Formula	Space group	Theory	Result	observed
β-CdIn$_{2}$Se$_{4}$	#82	r2SCAN+rVV10	electron effective mass in the ab plane 0.14 m_e; effective mass of electrons along the crystallographic c axis 0.18 m_e	CdIn2Se4 (phase not stated): electron mass 0.15 m_e (approximate, thermoelectric power); CdIn2Se4 (α, P-42m): electron mass 0.15 m_e (300 K, thermoelectric power)
monoclinic MnBr$_{2}$·4H$_{2}$O	#14	r2SCAN+U+rVV10	electron mass 14° off the ab-plane normal 0.36 m_e; m$_{e}$* perpendicular to that axis 0.39 m_e	-
monoclinic calcium titanium fluoride (CaTi$_{2}$F$_{10}$)	#5	r2SCAN	effective mass of electrons along the crystallographic c axis 4.9 m_e	-
rhombohedral francium rubidium silver phosphide (FrRb$_{2}$Ag$_{3}$P$_{2}$)	#166	r2SCAN+rVV10	electron effective mass in the ab plane 0.30 m_e; effective mass of electrons along the crystallographic c axis 0.47 m_e	-
tetragonal lanthanum platinum oxide (La$_{2}$PtO$_{2}$)	#139	r2SCAN	electron effective mass in the ab plane 0.39 m_e; effective mass of electrons along the crystallographic c axis 11 m_e	-
monoclinic thallium bismuth sulfide (Tl$_{3}$BiS$_{3}$)	#11	r2SCAN+rVV10	electron mass 6° off the ab-plane normal 0.22 m_e; electron effective mass along b 0.50 m_e; electron mass 6° off the a-axis 0.82 m_e	-
trigonal potassium lithium neptunium bromide (KLiNpBr$_{6}$)	#163	r2SCAN+rVV10	electron effective mass in the ab plane 36 m_e	-
AgScF5	Immm	r2SCAN	effective mass of electrons along the crystallographic c axis 6.9 m_e; electron effective mass along b 20 m_e; electron mass parallel to the a-axis 25 m_e	-
Tl2HgSiF6	C2/m	r2SCAN	electron mass parallel to the a-axis 0.53 m_e; electron effective mass along b 0.59 m_e; electron effective mass perpendicular to the ab plane 0.82 m_e	-
rhombohedral manganese bromide (MnBr$_{2}$)	#166	r2SCAN+U+rVV10	electron effective mass in the ab plane 1.1 m_e	-
triclinic YbSi$_{2}$O$_{2}$N$_{2}$	#1	r2SCAN	m$_{e}$* at 17° from [110] 0.59 m_e; m$_{e}$* at 12° from [1$\bar{1}$0] 0.61 m_e; electron mass 15° off the ab-plane normal 0.63 m_e	-
rhombohedral lutetium bismuth telluride (LuBiTe$_{3}$)	#160	r2SCAN+rVV10	electron effective mass in the ab plane 0.59 m_e; effective mass of electrons along the crystallographic c axis 0.94 m_e	-
triclinic potassium nickel iron bromide (KNiFe$_{2}$Br$_{8}$)	#1	r2SCAN+U+rVV10	m$_{e}$* at 4° from [1$\bar{1}$0] 2.7 m_e; m$_{e}$* at 4° from [110] 15 m_e	-
rhombohedral Pb$_{3}$As$_{2}$Te$_{2}$S$_{4}$	#166	r2SCAN+rVV10	electron effective mass in the ab plane 0.22 m_e; effective mass of electrons along the crystallographic c axis 0.20 m_e	-
triclinic thallium lead copper fluoride (Tl$_{2}$PbCuF$_{6}$)	#2	r2SCAN	m$_{e}$* at 2° from b 4.0 m_e	-
NaPdCl4	P21/c	r2SCAN+rVV10	effective electron mass at 4° to the c direction 15 m_e; electron effective mass along b 22 m_e	-